When F-43m BN(110) on R-3m CaGa2As2(10-14) is calculated with r2SCAN+rVV10 with HSE06 band edges, the valence offset (film less substrate) is -4.36 eV and the conduction offset (film less substrate) is 1.03 eV.

As measured, the interface of WSe2 with MoS2 has a valence band offset of 0.83 eV (in size, atomically thin van der Waals heterostructure, micro-beam XPS and STM/STS) and a conduction band offset of 0.76 eV (WSe2's edge is the higher, monolayer heterobilayer with finite twist angle, at K, micro-XPS with STM/STS). When hexagonal MoS2(0001) on top of WSe2(0001), coincidence cell 2 is calculated with r2SCAN+rVV10 with HSE06 band edges, the valence offset (film less substrate) is -0.629 eV and the conduction offset (film less substrate) is -0.598 eV.

When R-3m Bi2Te3(0001) on P63mc ZnS(0001)A [4H polytype] is calculated with r2SCAN+rVV10 with HSE06 band edges, the valence offset (film less substrate) is 1.41 eV and the conduction offset (film less substrate) is -1.77 eV.

When Pn-3m Cu2O(110) on Pm-3m CsBr(110) is calculated with r2SCAN+rVV10 with HSE06 band edges, the valence offset (film less substrate) is 2.34 eV and the conduction offset (film less substrate) is -1.27 eV.

When P4/nmm LaCuOS(101) on Fm-3m Mg2Sn(111) is calculated with r2SCAN+rVV10 with HSE06 band edges, the valence offset (film less substrate) is -1.74 eV and the conduction offset (film less substrate) is 1.08 eV.

We ran r2SCAN+rVV10 with HSE06 band edges on LuNiSb(110) on top of Si(110) and found that its valence offset (film less substrate) is 0.481 eV and its conduction offset (film less substrate) is -0.291 eV.

We ran r2SCAN+rVV10 with HSE06 band edges on AlGaAs2(112) [zincblende (110)] on top of BiInO3(100) and found that its valence offset (film less substrate) is 1.56 eV and its conduction offset (film less substrate) is -0.525 eV.

We ran r2SCAN+rVV10 with HSE06 band edges on AlGaAs2(100) [zincblende (110)] on top of Ca2SnO4(010), coincidence cell 3 and found that its valence offset (film less substrate) is 2.55 eV and its conduction offset (film less substrate) is -0.174 eV.

We ran r2SCAN+rVV10 with HSE06 band edges on TiO2(100) [P42/mnm] on top of BeO(11-20) and found that its valence offset (film less substrate) is 0.266 eV and its conduction offset (film less substrate) is -5.95 eV.

When CaO(100) on top of BaNiO3(11-20) is calculated with r2SCAN+rVV10 with HSE06 band edges, the valence offset (film less substrate) is 1.46 eV and the conduction offset (film less substrate) is 3.57 eV.

We ran r2SCAN+rVV10 with HSE06 band edges on Ama2 Sr2GeSe4(100) on Pnma GdAlO3(001) (remark: 4f levels left out) and found that its valence offset (film less substrate) is 1.73 eV and its conduction offset (film less substrate) is -2.47 eV.

We ran r2SCAN+rVV10 with HSE06 band edges on La2Si2O7(100) on top of BaTe2(100) and found that its valence offset (film less substrate) is -2.71 eV and its conduction offset (film less substrate) is 3.16 eV.

When P213 OsSi(110) on P3221 SiO2(10-11), fit 2 is calculated with r2SCAN+rVV10 with HSE06 band edges, the valence offset (film less substrate) is 4.53 eV and the conduction offset (film less substrate) is -2.54 eV.

We ran r2SCAN+rVV10 with HSE06 band edges on SnSe(010) [Cmcm] on top of SiB3(010), coincidence cell 2 and found that its valence offset (film less substrate) is 0.962 eV and its conduction offset (film less substrate) is -0.738 eV.

We ran r2SCAN+rVV10 with HSE06 band edges on RbF(100) on top of Cu2ZnSnS4(001), coincidence cell 2 and found that its valence offset (film less substrate) is -3.72 eV and its conduction offset (film less substrate) is 2.69 eV.

We ran r2SCAN+rVV10 with HSE06 band edges on Bi2OS2(001) on top of PbTe(100) and found that its valence offset (film less substrate) is -0.735 eV and its conduction offset (film less substrate) is -0.181 eV.

When BaNiO3(10-10) on top of K2SiF6(111) is calculated with r2SCAN+rVV10 with HSE06 band edges, the valence offset (film less substrate) is 4.09 eV and the conduction offset (film less substrate) is -2.91 eV.

We ran r2SCAN+rVV10 with HSE06 band edges on P42/mnm SnO2(100) on Fm-3m Na2O(111) and found that its valence offset (film less substrate) is -2.27 eV and its conduction offset (film less substrate) is -3.01 eV.

We ran r2SCAN+rVV10 with HSE06 band edges on CaMg2Sb2(0001) on top of GeSb2Te4(0001) and found that its valence offset (film less substrate) is 0.212 eV and its conduction offset (film less substrate) is 1.16 eV.

When P213 OsSi(110) on Pm-3m SrTiO3(110) is calculated with r2SCAN+rVV10 with HSE06 band edges, the valence offset (film less substrate) is 3.18 eV and the conduction offset (film less substrate) is 0.635 eV.

We ran r2SCAN+rVV10 with HSE06 band edges on CaMg2Sb2(0001) on top of rhombohedral BaTiO3(11-20) and found that its valence offset (film less substrate) is 3.72 eV and its conduction offset (film less substrate) is 1.22 eV.

We ran r2SCAN+rVV10 with HSE06 band edges on Xe(100) on top of BaSnO3(100) and found that its valence offset (film less substrate) is -0.905 eV and its conduction offset (film less substrate) is 3.48 eV.

When KAuO2(011) on top of hexagonal Si3N4(11-20) is calculated with r2SCAN+rVV10 with HSE06 band edges, the valence offset (film less substrate) is 1.64 eV and the conduction offset (film less substrate) is -1.25 eV.

When P63/mmc K3P(0001) on Fm-3m KI(110) is calculated with r2SCAN+rVV10 with HSE06 band edges, the valence offset (film less substrate) is 3.43 eV and the conduction offset (film less substrate) is -0.404 eV.

We ran r2SCAN+rVV10 with HSE06 band edges on GaF3(10-14) on top of GaAs(110) and found that its valence offset (film less substrate) is -6.37 eV and its conduction offset (film less substrate) is 0.0834 eV.

We ran r2SCAN+rVV10 with HSE06 band edges on Rb2P3(001) on top of TaON(11-1) and found that its valence offset (film less substrate) is 2.93 eV and its conduction offset (film less substrate) is 1.20 eV.

We ran r2SCAN+rVV10 with HSE06 band edges on CsH(100) on top of BaSnO3(100) and found that its valence offset (film less substrate) is 0.145 eV and its conduction offset (film less substrate) is 0.782 eV.

We ran r2SCAN+rVV10 with HSE06 band edges on t-HfO2(101) on top of t-ZrO2(101) and found that its valence offset (film less substrate) is 0.0764 eV and its conduction offset (film less substrate) is 0.688 eV.

We ran r2SCAN+rVV10 with HSE06 band edges on Li3As(10-10) on top of BP(110) and found that its valence offset (film less substrate) is 0.252 eV and its conduction offset (film less substrate) is -0.616 eV.

We ran r2SCAN+rVV10 with HSE06 band edges on MgO(100) on top of CsF(100) and found that its valence offset (film less substrate) is 3.01 eV and its conduction offset (film less substrate) is 2.36 eV.

We ran r2SCAN+rVV10 with HSE06 band edges on CaO(100) on top of CaF2(111) and found that its valence offset (film less substrate) is 4.17 eV and its conduction offset (film less substrate) is -0.00972 eV.

When In6S7(001) on top of InSbS3(001) is calculated with r2SCAN+rVV10 with HSE06 band edges, the valence offset (film less substrate) is 1.77 eV and the conduction offset (film less substrate) is 0.324 eV.